Computed values

Formula & Space group & Case & Method & Remark & Result \\
\hline
polar orthorhombic Hf₀.₅Zr₀.₅O₂ with Sn substituting for 18.8% of the cations & - & cell and ions relaxed to zero stress, single Hf₁₃Zr₁₃Sn₆O₆₄ SQS cell, single-domain state, 1 along the long axis, 3 along P measured from the fluorite phase & r2SCAN & not checked against measurements & elastic constant C11 185 GPa; elastic constant C22 366 GPa; elastic constant C33 349 GPa; elastic constant C23 107 GPa; elastic constant C13 20 GPa; elastic constant C12 73 GPa \\
exchange reaction SiCl₄(g) + SiH₂I₂(g) → SiCl₃I(g) + SiH₂ClI(g) & - & - & transition-state theory with Eckart tunneling on ωB97M-V//ωB97X-D3(BJ) & not checked against measurements & log10 k at 100 °C (high-pressure limit, k in cm³ molecule⁻¹ s⁻¹) -40.9; log10 k at 200 °C (high-pressure limit, k in cm³ molecule⁻¹ s⁻¹) -35.4; log10 k at 300 °C (high-pressure limit, k in cm³ molecule⁻¹ s⁻¹) -31.8; log10 k at 400 °C (high-pressure limit, k in cm³ molecule⁻¹ s⁻¹) -29.2 \\
reaction RuO4(g) + 1/3 (CH3)3CNH2(g) → Ru(s) + 4/3 CO2(g) + 1/3 NH3(g) + 4/3 H2O(g) & - & - & CCSD(T) with measured sublimation enthalpies & - & reaction enthalpy at 298 K -6.39 eV \\
[NbO(C₃H₂O₄)(OH)(H₂O)₂] (solvent: water) & - & distorted octahedral, singlet, ligand bound by 2 carboxyl O; ligand, in any protonation state: malonate & B3LYP-D4/C-PCM with no outer waters & - & harmonic frequency of the highest-energy normal mode 3836 cm-1 \\
anatase TiO₂ & I4₁/amd, tetragonal & vacancy on the titanium sublattice, charge 0, spin 1, about C1 symmetry, nucleus: O with 2 Ti at 1.80 to 1.82 Å, 3.25 Å from the atom with the most spin & DD-PBE0 on HSE06 geometries & the state is in doubt & ¹⁷O Fermi contact term -4.16 MHz; oxygen-17 anisotropic hyperfine constant b, defined by A∥ = a + 2b -1.44 MHz; C_Q(¹⁷O) -0.71 MHz; local spin population from Voronoi analysis 0.015 electrons \\
diamond cubic Si & Fd-3m & interstitial C next to interstitial O, charge 0, Cs symmetry, local vibrational mode: the 2nd highest of 5 & HSE06 at r2SCAN's lattice & - & ω_harm (64-site cell, 1 k-point) 873 cm-1 \\
Cu₂O(100) model of the Cu native oxide, with 5.6 bridging OH sites per nm² & - & reaction [C2H5O]* + Ru(EtCp)2 → EtCp* + [C2H5O]Ru(EtCp) (Ru(EtCp)2 = bis(ethylcyclopentadienyl)ruthenium) at a full inhibitor layer of ethanol (bound by EtOH + OH* → C2H5O* + H2O; 5.6 per nm²), less one molecule per cell,, 1.43 nm² slab cell, gas phase at 10 Pa & transition-state theory on r2SCAN+rVV10 & not checked against measurements; from a constrained structure, not a true saddle; with estimated vibrations & base-10 logarithm of the Arrhenius A factor for reaction from the adsorbed precursor state in s⁻¹ at 250 °C 14.0; log10[k(250 °C)/s⁻¹] for the adsorbed precursor state reacting -28.1 \\
α-quartz SiO2(0001) with 9.7 geminal silanols per nm² & - & etch step (*O)2SiF2 + HBr(g) → (*O)SiBrF2 + *OH (HBr breaking the Si-O back bond), 1.44 nm² cell & transition-state theory on rev-vdW-DF2//r2SCAN+rVV10 & r2SCAN+rVV10 missed its lab check on barriers & log₁₀ of the barrier-crossing rate (s⁻¹ per free site) from the gas phase at 25 °C and 1 Torr -21.5; log₁₀ of the barrier-crossing rate (s⁻¹ per free site) from the gas phase at 250 °C and 1 Torr -11.6; log₁₀ of the barrier-crossing rate (s⁻¹ per free site) from the gas phase at 600 °C and 1 Torr -6.2; log10 of the rate constant in s⁻¹ for passage from the adsorbed state through the TS at 25 °C -19.1; log10 of the rate constant in s⁻¹ for passage from the adsorbed state through the TS at 250 °C -5.9; log10 of the rate constant in s⁻¹ for passage from the adsorbed state through the TS at 600 °C 1.1 \\